DFT results

LDA predicts that NiPt₂Pd₃Si₃ (space group Amm2) has a calculated band gap of 0.00 eV.